DFT results

At the r²SCAN level, Pd8Sn2P (C2/m) shows an unscreened plasma energy of the conduction electrons of 4.41 eV, a smallest eigenvalue of the unscreened plasma frequency tensor of 3.22 eV, a plasmonic quality factor −ε<sub>1</sub>/ε<sub>2</sub> at 633 nm of 0.26, a solar energy absorption of an opaque layer of 39 %, a luminous transmittance of a 10 nm thick film of 27 % and a spectral width of the hyperbolic regime of 0.00 eV.
According to r²SCAN, TiRhPdIn (F-43m) has an unscreened plasma energy of the conduction electrons of 3.71 eV, a lowest plasmon energy ħω_pl of 12.81 eV, a solar energy absorption of an opaque layer of 46 %, a luminous transmittance of a 10 nm thick film of 29 % and a ⟨ε<sub>2</sub>^inter⟩ (800–2500 nm) of 32.
At the r²SCAN level, Ag<sub>5</sub>Au<sub>5</sub>Ga<sub>2</sub> (C2/m) shows an unscreened plasma energy of the conduction electrons of 6.71 eV, a smallest eigenvalue of the unscreened plasma frequency tensor of 6.09 eV, a plasmonic quality factor −ε<sub>1</sub>/ε<sub>2</sub> at 633 nm of 1.8, a solar energy absorption of an opaque layer of 20 %, a luminous transmittance of a 10 nm thick film of 35 % and a spectral width of the hyperbolic regime of 0.00 eV.
At the r²SCAN level, LaMg<sub>2</sub>InGa (I4mm) shows an unscreened plasma energy of the conduction electrons of 3.49 eV, a smallest eigenvalue of the unscreened plasma frequency tensor of 2.66 eV, a lowest plasmon energy ħω_pl of 12.07 eV, a plasmonic quality factor −ε<sub>1</sub>/ε<sub>2</sub> at 633 nm of 0.15, a solar energy absorption of an opaque layer of 40 % and a luminous transmittance of a 10 nm thick film of 24 %.
At the r²SCAN level, CaScTiPt<sub>2</sub> (I-4m2) shows an unscreened plasma energy of the conduction electrons of 2.91 eV, a lowest plasmon energy ħω_pl of 11.71 eV, a solar energy absorption of an opaque layer of 51 %, a luminous transmittance of a 10 nm thick film of 34 %, a spectral width of the hyperbolic regime of 0.00 eV and a ⟨ε<sub>2</sub>^inter⟩ (800–2500 nm) of 27.
At the r²SCAN level, Sc<sub>5</sub>Hf<sub>3</sub>N<sub>8</sub> (R-3m) shows an unscreened plasma energy of the conduction electrons of 6.05 eV, a lowest plasmon energy ħω_pl of 2.22 eV, an extent of the optically clear region above the plasmon energy of 0.70 eV, a plasmonic quality factor −ε<sub>1</sub>/ε<sub>2</sub> at 633 nm of 4.2, a solar energy absorption of an opaque layer of 33 % and a luminous transmittance of a 10 nm thick film of 95 %.
According to r²SCAN, La<sub>3</sub>Pd<sub>4</sub>Al<sub>7</sub> (C2/m) has an unscreened plasma energy of the conduction electrons of 2.88 eV, a smallest eigenvalue of the unscreened plasma frequency tensor of 2.05 eV, a lowest plasmon energy ħω_pl of 13.66 eV, a plasmonic quality factor −ε<sub>1</sub>/ε<sub>2</sub> at 633 nm of 0.40, a solar energy absorption of an opaque layer of 37 % and a luminous transmittance of a 10 nm thick film of 26 %.
At the r²SCAN level, AcScZn2Al2 (P-3m1) shows an unscreened plasma energy of the conduction electrons of 3.90 eV, a smallest eigenvalue of the unscreened plasma frequency tensor of 2.26 eV, a lowest plasmon energy ħω_pl of 12.51 eV, a solar energy absorption of an opaque layer of 45 %, a luminous transmittance of a 10 nm thick film of 24 % and a spectral width of the hyperbolic regime of 0.00 eV.
At the r²SCAN level, Pd<sub>3</sub>Pt<sub>3</sub>Ag<sub>2</sub> (C2/m) shows an unscreened plasma energy of the conduction electrons of 4.28 eV, a smallest eigenvalue of the unscreened plasma frequency tensor of 3.93 eV, a plasmonic quality factor −ε<sub>1</sub>/ε<sub>2</sub> at 633 nm of 0.79, a solar energy absorption of an opaque layer of 27 %, a luminous transmittance of a 10 nm thick film of 23 % and a spectral width of the hyperbolic regime of 0.00 eV.
According to r²SCAN, CaRh<sub>2</sub>GeSi (I4mm) has an unscreened plasma energy of the conduction electrons of 4.47 eV, a smallest eigenvalue of the unscreened plasma frequency tensor of 3.99 eV, a lowest plasmon energy ħω_pl of 14.64 eV, a solar energy absorption of an opaque layer of 46 %, a luminous transmittance of a 10 nm thick film of 31 % and a spectral width of the hyperbolic regime of 0.00 eV.
At the r²SCAN level, MoMnPt<sub>2</sub> (P4/mmm) shows an unscreened plasma energy of the conduction electrons of 3.07 eV, a smallest eigenvalue of the unscreened plasma frequency tensor of 2.03 eV, a lowest plasmon energy ħω_pl of 11.89 eV, a solar energy absorption of an opaque layer of 37 %, a luminous transmittance of a 10 nm thick film of 12 % and a spectral width of the hyperbolic regime of 0.00 eV.
At the r²SCAN level, NbNi4Al3 (R-3m) shows an unscreened plasma energy of the conduction electrons of 3.57 eV, a smallest eigenvalue of the unscreened plasma frequency tensor of 3.45 eV, a lowest plasmon energy ħω_pl of 17.26 eV, a solar energy absorption of an opaque layer of 45 %, a luminous transmittance of a 10 nm thick film of 25 % and a spectral width of the hyperbolic regime of 0.00 eV.
According to r²SCAN, CuAl<sub>2</sub>S<sub>4</sub> (Fd-3m) has an unscreened plasma energy of the conduction electrons of 2.60 eV, a lowest plasmon energy ħω_pl of 1.69 eV, an extent of the optically clear region above the plasmon energy of 3.00 eV, a solar energy absorption of an opaque layer of 64 %, a luminous transmittance of a 10 nm thick film of 92 % and a ⟨ε<sub>2</sub>^inter⟩ (800–2500 nm) of 6.0.
According to r²SCAN, Ba<sub>2</sub>IrZn<sub>2</sub> (C2/m) has an unscreened plasma energy of the conduction electrons of 2.49 eV, a smallest eigenvalue of the unscreened plasma frequency tensor of 2.24 eV, a lowest plasmon energy ħω_pl of 10.55 eV, a solar energy absorption of an opaque layer of 49 %, a luminous transmittance of a 10 nm thick film of 30 % and a spectral width of the hyperbolic regime of 0.00 eV.
According to r²SCAN, Ta2Co2Rh (P4/mbm) has an unscreened plasma energy of the conduction electrons of 3.37 eV, a smallest eigenvalue of the unscreened plasma frequency tensor of 2.89 eV, a lowest plasmon energy ħω_pl of 15.33 eV, a solar energy absorption of an opaque layer of 43 %, a luminous transmittance of a 10 nm thick film of 20 % and a spectral width of the hyperbolic regime of 0.00 eV.
At the r²SCAN level, SrAuAl (P2<sub>1</sub>3) shows an unscreened plasma energy of the conduction electrons of 2.56 eV, a lowest plasmon energy ħω_pl of 9.85 eV, a plasmonic quality factor −ε<sub>1</sub>/ε<sub>2</sub> at 633 nm of 0.32, a solar energy absorption of an opaque layer of 42 %, a luminous transmittance of a 10 nm thick film of 29 % and a ⟨ε<sub>2</sub>^inter⟩ (800–2500 nm) of 33.
At the r²SCAN level, NbNiSn (P6<sub>3</sub>/mmc) shows an unscreened plasma energy of the conduction electrons of 2.73 eV, a smallest eigenvalue of the unscreened plasma frequency tensor of 2.40 eV, a lowest plasmon energy ħω_pl of 18.76 eV, a solar energy absorption of an opaque layer of 47 %, a luminous transmittance of a 10 nm thick film of 26 % and a spectral width of the hyperbolic regime of 0.00 eV.
According to r²SCAN, Y<sub>5</sub>ZnS<sub>4</sub> (I4/m) has an unscreened plasma energy of the conduction electrons of 2.71 eV, a lowest plasmon energy ħω_pl of 15.30 eV, a plasmonic quality factor −ε<sub>1</sub>/ε<sub>2</sub> at 633 nm of 0.39, a solar energy absorption of an opaque layer of 49 %, a luminous transmittance of a 10 nm thick film of 46 % and a spectral width of the hyperbolic regime of 0.00 eV.
At the r²SCAN level, PdCu<sub>5</sub>Zn<sub>4</sub> (C2/m) shows an unscreened plasma energy of the conduction electrons of 7.87 eV, a smallest eigenvalue of the unscreened plasma frequency tensor of 7.40 eV, a lowest plasmon energy ħω_pl of 10.96 eV, a plasmonic quality factor −ε<sub>1</sub>/ε<sub>2</sub> at 633 nm of 2.2, a solar energy absorption of an opaque layer of 20 % and a luminous transmittance of a 10 nm thick film of 43 %.
At the r²SCAN level, La<sub>2</sub>CuAg<sub>3</sub> (Fmmm) shows an unscreened plasma energy of the conduction electrons of 4.51 eV, a smallest eigenvalue of the unscreened plasma frequency tensor of 3.72 eV, a lowest plasmon energy ħω_pl of 10.70 eV, a plasmonic quality factor −ε<sub>1</sub>/ε<sub>2</sub> at 633 nm of 1.2, a solar energy absorption of an opaque layer of 32 % and a luminous transmittance of a 10 nm thick film of 44 %.
According to r²SCAN, Ba<sub>3</sub>Rh<sub>3</sub>In (Cmcm) has an unscreened plasma energy of the conduction electrons of 2.44 eV, a smallest eigenvalue of the unscreened plasma frequency tensor of 1.94 eV, a lowest plasmon energy ħω_pl of 9.75 eV, a solar energy absorption of an opaque layer of 48 %, a luminous transmittance of a 10 nm thick film of 27 % and a spectral width of the hyperbolic regime of 0.00 eV.
According to r²SCAN, WRh<sub>4</sub>Pt<sub>4</sub> (I4/mmm) has an unscreened plasma energy of the conduction electrons of 5.66 eV, a smallest eigenvalue of the unscreened plasma frequency tensor of 5.54 eV, a plasmonic quality factor −ε<sub>1</sub>/ε<sub>2</sub> at 633 nm of 0.35, a solar energy absorption of an opaque layer of 26 %, a luminous transmittance of a 10 nm thick film of 9 % and a spectral width of the hyperbolic regime of 0.00 eV.
According to r²SCAN, YbMn<sub>2</sub>Si<sub>2</sub> (I4/mmm) has an unscreened plasma energy of the conduction electrons of 1.94 eV, a lowest plasmon energy ħω_pl of 16.46 eV, a solar energy absorption of an opaque layer of 52 %, a luminous transmittance of a 10 nm thick film of 20 %, a spectral width of the hyperbolic regime of 0.00 eV and a ⟨ε<sub>2</sub>^inter⟩ (800–2500 nm) of 20.
At the r²SCAN level, CaAg2 (Imma) shows an unscreened plasma energy of the conduction electrons of 5.25 eV, a smallest eigenvalue of the unscreened plasma frequency tensor of 4.75 eV, a lowest plasmon energy ħω_pl of 8.53 eV, a plasmonic quality factor −ε<sub>1</sub>/ε<sub>2</sub> at 633 nm of 0.96, a solar energy absorption of an opaque layer of 28 % and a luminous transmittance of a 10 nm thick film of 35 %.